Calculated properties

## Bi2Pb2RbCs (Imm2), (010) slab, slab thickness = 14.0 Å
HSE06 hybrid DFT results
theoretical energy gap: 0.96 eV

## Cu2B2S2TeSe (C2)
HSE03+SOC results
theoretical energy gap: 1.92 eV

## Al4Ir2Mn (R-3m), (0001) slab, slab thickness = 20.1 Å
r2SCAN meta-GGA results
theoretical energy gap: 0.00 eV

## AlCo2Ta (Fm-3m), (110) slab, slab thickness = 4.2 Å
r2SCAN meta-GGA results
theoretical energy gap: 0.00 eV

## Co9FeIn2N3 (P-3m1)
r2SCAN meta-GGA results
theoretical energy gap: 0.00 eV

## D019 Ir3W (P63/mmc)
HSE06 hybrid DFT results
theoretical energy gap: 0.00 eV

## AlAsSiS (P3m1), ultrathin sheet, layer count 2
HSEsol results
theoretical energy gap: 1.63 eV

## In3RhIr2Mg3 (P-62m), (10-10) slab, slab thickness = 19.9 Å
r2SCAN meta-GGA results
theoretical energy gap: 0.00 eV

## TlKCl4 (I41/a)
HSE06 hybrid DFT results
theoretical energy gap: 3.87 eV

## FeRuCoNi (Fmmm)
AM05 results
theoretical energy gap: 0.00 eV

## V3Ag2S6Se (P-62m)
DFT (PBEsol) results
theoretical energy gap: 0.00 eV

## CoCaSb2 (P4/nmm), (101) slab, slab thickness = 7.8 Å
HSE06 hybrid DFT results
theoretical energy gap: 0.00 eV

## BiMnSe3 (P21/m)
r2SCAN meta-GGA results
theoretical energy gap: 0.00 eV

## Mn5Ge (Cmmm), (100) slab, slab thickness = 5.6 Å
HSE06 hybrid DFT results
theoretical energy gap: 0.00 eV

## Yb2OS2 (P21/c), (010) slab, slab thickness = 10.0 Å
GAM results
remark: 4f levels left out
theoretical energy gap: 2.45 eV

## V4N3, (100) slab, thickness: approx. 8 Å
optB88-vdW results
theoretical energy gap: 0.00 eV